crystal, case, functional, remark, result
"wurtzite-structure (B4) CoO(0001) with 5.7 bridging OH per nm², standing in for the native oxide of cobalt", "reaction O-H* + Hf(NMe2)4 → O-Hf(NMe2)3* + HNMe2 (Hf(NMe2)4 = tetrakis(dimethylamido)hafnium) at a full inhibitor layer of 3-hexyne (bound by hexyne + H* → C6H11*; 2.8 per nm²), less one molecule per cell,, supercell area 1.40 nm², p_gas = 10 Pa", transition-state theory on r2SCAN+rVV10, not checked against measurements; the separated products may be too high; with estimated vibrations, Arrhenius activation energy of desorption of the gaseous product (250 °C) 0.71 eV; log10 of the prefactor of desorption of the gaseous product in s⁻¹ (250 °C) 19.7; log10 of the rate constant of desorption of the gaseous product in s⁻¹ (250 °C) 12.9
clean Cu(111), "reaction C8H18O3P* + H2O → OctPO3H2 + OH* at a full inhibitor layer of octylphosphonic acid (bound by OctPO3H2 → PC8H18O3* + ½ H2; 5.4 per nm²), supercell area 1.48 nm², p_gas = 10 Pa", transition-state theory on optB88-vdW//r2SCAN+rVV10, r2SCAN+rVV10 missed its lab check on layers' densities and losses; other bonds change too; with estimated vibrations, Arrhenius activation energy of desorption of the gaseous product (250 °C) 1.39 eV; log10 of the rate constant of desorption of the gaseous product in s⁻¹ (250 °C) 10.1
"bare NiSi(010), in the setting Pnma, whose b is the shortest axis", "reaction [C4H9S]* + Ru(tmm)(CO)3 → [C4H9S]Ru(tmm)(CO)2* + CO (Ru(tmm)(CO)3 = tricarbonyl(trimethylenemethane)ruthenium) at a full inhibitor layer of butanethiol (bound by BuSH → C4H9S* + H*; 4.4 per nm²), 1.13 nm² cell, gas at 10 Pa", transition-state theory on r2SCAN+rVV10, not checked against measurements; the slab has a lower form; with estimated vibrations, Arrhenius activation energy of desorption of the gaseous product (250 °C) 0.75 eV; log10 of the prefactor of desorption of the gaseous product in s⁻¹ (250 °C) 16.1; log10 of the rate constant of desorption of the gaseous product in s⁻¹ (250 °C) 8.9
a-HfO2 surface covered with fluorine at 6.7 atoms/nm², "reaction [C6H6N]H* + Ru(EtCp)2 → [C6H6N]Ru(EtCp)* + EtCpH (Ru(EtCp)2 = bis(ethylcyclopentadienyl)ruthenium) at a full inhibitor layer of aniline (bound by aniline → aniline*; 3.3 per nm²), less one molecule per cell,, supercell area 1.19 nm², p_gas = 10 Pa", transition-state theory on rev-vdW-DF2//r2SCAN+rVV10, not checked against measurements; one patch of a glass that a learned potential made; other bonds change too; the slab has a lower form; with estimated vibrations, Arrhenius activation energy of desorption of the gaseous product (250 °C) 0.81 eV; log10 of the rate constant of desorption of the gaseous product in s⁻¹ (250 °C) 10.5
a-SiO2 (4.1 OH/nm²), "reaction O-H* + Cu(hfac)2 → O-Cu(hfac)* + Hhfac (Cu(hfac)2 = bis(hexafluoroacetylacetonato)copper), supercell area 2.90 nm², p_gas = 10 Pa", transition-state theory on optB88-vdW//r2SCAN+rVV10, not checked against measurements; one patch of a glass that a learned potential made; the slab has a lower form, Arrhenius activation energy of desorption of the gaseous product (250 °C) 0.57 eV; log10 of the rate constant of desorption of the gaseous product in s⁻¹ (250 °C) 12.9
clean (100) surface of TiN, "reaction [C2H5S]* + Ru(EtCp)2 → EtCp* + [C2H5S]Ru(EtCp) (Ru(EtCp)2 = bis(ethylcyclopentadienyl)ruthenium) at a full inhibitor layer of diethyl sulfide (bound by Et2S → C2H5S* + C2H5*; 2.2 per nm²), supercell area 1.78 nm², p_gas = 10 Pa", transition-state theory on r2SCAN+rVV10, not checked against measurements; the separated products may be too high; with estimated vibrations, Arrhenius activation energy of desorption of the gaseous product (250 °C) 1.88 eV; log10 of the prefactor of desorption of the gaseous product in s⁻¹ (250 °C) 17.4; log10 of the rate constant of desorption of the gaseous product in s⁻¹ (250 °C) -0.8
clean W(110), "reaction [C6H5N]H* + Hf(OiPr)4 → [C6H5N]Hf(OiPr)3* + iPrOH (Hf(OiPr)4 = tetraisopropoxohafnium) at a full inhibitor layer of aniline (bound by aniline → C6H6N* + ½ H2; 2.7 per nm²), supercell area 1.48 nm², p_gas = 10 Pa", transition-state theory on optB88-vdW//r2SCAN+rVV10, not checked against measurements; the separated products may be too high; with estimated vibrations, Arrhenius activation energy of desorption of the gaseous product (250 °C) 1.04 eV; log10 of the rate constant of desorption of the gaseous product in s⁻¹ (250 °C) 6.7
amorphous MoO3 with 4.1 × 10¹⁴ OH/cm² (model of Mo native oxide), "reaction O-H* + HfCl4 → O-HfCl3* + HCl at a full inhibitor layer of bis(dimethylamino)dimethylsilane (bound by SiMe2(NMe2)2 + H* → SiC4H12N* + C2H7N; 2.0 per nm²), less one molecule per cell,, supercell area 1.46 nm², p_gas = 10 Pa", transition-state theory on r2SCAN+rVV10, not checked against measurements; one patch of a glass that a learned potential made; with estimated vibrations, Arrhenius activation energy of desorption of the gaseous product (250 °C) 0.32 eV; log10 of the prefactor of desorption of the gaseous product in s⁻¹ (250 °C) 15.6; log10 of the rate constant of desorption of the gaseous product in s⁻¹ (250 °C) 12.4
"Si0.5Ge0.5(100) with Si-OH and Ge-H on every dimer, zigzagging between the two sides of the row", "reaction O-H* + MoF6 → O-MoF5* + HF, supercell area 1.22 nm², p_gas = 10 Pa", transition-state theory on r2SCAN+rVV10, not checked against measurements; one random arrangement of the alloy, Arrhenius activation energy of desorption of the gaseous product (250 °C) 0.31 eV; log10 of the prefactor of desorption of the gaseous product in s⁻¹ (250 °C) 15.4; log10 of the rate constant of desorption of the gaseous product in s⁻¹ (250 °C) 12.4
"Si(100)-(2×1), with one H on each dimer atom, carrying the product of Si-H* + Ru(EtCp)(dmpd) → Si-Ru(EtCp)* + Hdmpd", "reaction Ru(EtCp)* + H2 → RuH* + EtCpH, supercell area 1.18 nm², p_gas = 10 Pa", transition-state theory on optB88-vdW//r2SCAN+rVV10, not checked against measurements; other bonds change too; the reference surface relaxed to a lower form, Arrhenius activation energy of desorption of the gaseous product (250 °C) 2.25 eV; log10 of the rate constant of desorption of the gaseous product in s⁻¹ (250 °C) -2.7
OH-terminated a-WO3 (4.1 OH/nm²) as a model for tungsten native oxide, "reaction O-H* + MoO2Cl2 → O-MoO2Cl* + HCl at a full inhibitor layer of trimethoxy(propyl)silane (bound by Si(nPr)(OMe)3 + H* → SiC5H13O2* + CH4O; 2.0 per nm²), less one molecule per cell,, supercell area 1.46 nm², p_gas = 10 Pa", transition-state theory on optB88-vdW//r2SCAN+rVV10, not checked against measurements; one patch of a glass that a learned potential made; the separated products may be too high; with estimated vibrations, Arrhenius activation energy of desorption of the gaseous product (400 °C) 0.39 eV; log10 of the rate constant of desorption of the gaseous product in s⁻¹ (400 °C) 12.8
bare C54 TiSi2(001) surface, "reaction C4H7O* + H2O → butanal + OH* at a full inhibitor layer of butanal (bound by butanal → C4H7O* + H*; 3.8 per nm²), supercell area 1.57 nm², p_gas = 10 Pa", transition-state theory on optB88-vdW//r2SCAN+rVV10, r2SCAN+rVV10 missed its lab check on layers' densities and losses; the slab has a lower form, Arrhenius activation energy of desorption of the gaseous product (250 °C) 1.35 eV; log10 of the rate constant of desorption of the gaseous product in s⁻¹ (250 °C) 4.6
amorphous Si3N4 with surface densities of 4.3 NH2 and 4.3 NH per nm², "reaction N-H* + Rh(acac)3 → N-Rh(acac)2* + Hacac (Rh(acac)3 = tris(acetylacetonato)rhodium), supercell area 2.33 nm², p_gas = 10 Pa", transition-state theory on HSE06-D3(BJ)//r2SCAN+rVV10, not checked against measurements; its edge-sharing tetrahedra may be unusually reactive; one patch of a glass that a learned potential made; the slab has a lower form, Arrhenius activation energy of desorption of the gaseous product (250 °C) 1.13 eV; log10 of the rate constant of desorption of the gaseous product in s⁻¹ (250 °C) 8.5
unpassivated a-Al2O3 slab without adsorbates, "reaction Ru(dmbd)(CO)3 → Ru(dmbd)(CO)2* + CO (Ru(dmbd)(CO)3 = tricarbonyl(2,3-dimethylbutadiene)ruthenium), supercell area 1.11 nm², p_gas = 10 Pa", transition-state theory on optB88-vdW//r2SCAN+rVV10, not checked against measurements; one patch of a glass that a learned potential made, Arrhenius activation energy of desorption of the gaseous product (250 °C) 0.31 eV; log10 of the rate constant of desorption of the gaseous product in s⁻¹ (250 °C) 12.6
"Cu2O(100) with 5.6 bridging OH per nm² (a model of copper's native oxide), carrying the product of O-H* + RuCpEt(CO)2 → O-RuEt(CO)2* + CpH", "reaction RuEt(CO)2* + H2 → RuH(CO)2* + C2H6, supercell area 1.43 nm², p_gas = 10 Pa", transition-state theory on HSE06-D3(BJ)//r2SCAN+rVV10, not checked against measurements; its electronic state is in doubt; the path was followed in a higher electronic state; the precursor's own reaction is doubtful, Arrhenius activation energy of desorption of the gaseous product (250 °C) 0.26 eV; log10 of the rate constant of desorption of the gaseous product in s⁻¹ (250 °C) 11.7
clean Mo(110), "reaction C2F3O* + H2 → C2HF3O + H* at a full inhibitor layer of CF3COOH (bound by CF3COOH → C2OF3* + O* + ½ H2; 3.9 per nm²), supercell area 1.54 nm², p_gas = 10 Pa", transition-state theory on r2SCAN+rVV10, this method missed its lab check on layers' densities and losses, Arrhenius activation energy of desorption of the gaseous product (250 °C) 2.00 eV; log10 of the prefactor of desorption of the gaseous product in s⁻¹ (250 °C) 18.9; log10 of the rate constant of desorption of the gaseous product in s⁻¹ (250 °C) -0.3
product state of O-H* + MoCp2H2 → O-MoH(C5H5)2* + H2 on a-Ta2O5 at 4.7 OH nm⁻², "reaction MoH(C5H5)2* + H2 → MoH2(C5H5)2* + H* (with that H on an atom that held the fragment, and then MoC10H12 leaves to the gas), supercell area 1.27 nm², p_gas = 10 Pa", transition-state theory on HSE06-D3(BJ)//r2SCAN+rVV10, not checked against measurements; one patch of a glass that a learned potential made; the precursor's own reaction is doubtful; the slab has a lower form, Arrhenius activation energy of desorption of the gaseous product (250 °C) 1.47 eV; log10 of the rate constant of desorption of the gaseous product in s⁻¹ (250 °C) 4.3
uncovered cubic TaN(100) in a distorted form, "reaction C2H3O2* + H2 → AcOH + H* at a full inhibitor layer of acetic acid (bound by AcOH → C2H3O2* + ½ H2; 5.2 per nm²), supercell area 1.54 nm², p_gas = 10 Pa", transition-state theory on optB88-vdW//r2SCAN+rVV10, r2SCAN+rVV10 missed its lab check on layers' densities and losses; a structure isn't fully relaxed; the ideal slab's distortion is peculiar to this cell, Arrhenius activation energy of desorption of the gaseous product (250 °C) 1.80 eV; log10 of the rate constant of desorption of the gaseous product in s⁻¹ (250 °C) 0.8
"amorphous TiO2 with 4.1 OH per nm², carrying the product of O-H* + MoCp2H2 → O-MoH(C5H5)2* + H2", "reaction MoH(C5H5)2* + H2 → MoH2(C5H5)2* + H* (with that H on an atom that held the fragment, and then MoC10H12 leaves to the gas), 1.46 nm² cell, gas at 10 Pa", transition-state theory on r2SCAN+rVV10, not checked against measurements; one patch of a glass that a learned potential made; with estimated vibrations, Arrhenius activation energy of desorption of the gaseous product (250 °C) 1.07 eV; log10 of the prefactor of desorption of the gaseous product in s⁻¹ (250 °C) 18.1; log10 of the rate constant of desorption of the gaseous product in s⁻¹ (250 °C) 7.8
hydroxyl-covered wurtzite ZnO(0001) (bridging OH coverage 5.6 nm⁻²), "reaction O-H* + Ru(EtCp)2 → O-Ru(EtCp)* + EtCpH (Ru(EtCp)2 = bis(ethylcyclopentadienyl)ruthenium) at a full inhibitor layer of (dimethylamino)trimethylsilane (bound by SiMe3(NMe2) + H* → SiC3H9* + C2H7N; 2.8 per nm²), less one molecule per cell,, supercell area 1.44 nm², p_gas = 10 Pa", transition-state theory on r2SCAN+rVV10, not checked against measurements; the polar slab has an unscreened field; the separated products may be too high; with estimated vibrations, Arrhenius activation energy of desorption of the gaseous product (250 °C) 0.61 eV; log10 of the prefactor of desorption of the gaseous product in s⁻¹ (250 °C) 18.7; log10 of the rate constant of desorption of the gaseous product in s⁻¹ (250 °C) 12.8
hydroxylated rutile SnO2(110) with terminal and bridging OH at 4.7 and 4.7 per nm² respectively, "reaction O-H* + MoCl5 → O-MoCl4* + HCl, supercell area 1.29 nm², p_gas = 10 Pa", transition-state theory on optB88-vdW//r2SCAN+rVV10, not checked against measurements; other bonds change too; sensitive to the slab's thickness, Arrhenius activation energy of desorption of the gaseous product (250 °C) 0.28 eV; log10 of the rate constant of desorption of the gaseous product in s⁻¹ (250 °C) 11.8
hydroxylated hexagonal La2O3(0001) (10.0 OH/nm²), "reaction O-H* + HfCl4 → O-HfCl3* + HCl, supercell area 1.20 nm², p_gas = 10 Pa", transition-state theory on ωB97M-V//r2SCAN+rVV10, "not checked against measurements; other bonds change too; the slab has a lower form; the surface has many forms, and lower ones may exist", Arrhenius activation energy of desorption of the gaseous product (250 °C) 0.42 eV; log10 of the rate constant of desorption of the gaseous product in s⁻¹ (250 °C) 11.3
disordered RuO2 adlayer on Ru(0001) with surface OH coverage of 3.8 per nm² (model of native RuOx on Ru), "reaction O-H* + Ti(NMe2)4 → O-Ti(NMe2)3* + HNMe2 (Ti(NMe2)4 = tetrakis(dimethylamido)titanium), supercell area 1.57 nm², p_gas = 10 Pa", transition-state theory on rev-vdW-DF2//r2SCAN+rVV10, not checked against measurements; its electronic state is in doubt; one patch of a glass that a learned potential made, Arrhenius activation energy of desorption of the gaseous product (250 °C) 0.75 eV; log10 of the rate constant of desorption of the gaseous product in s⁻¹ (250 °C) 11.8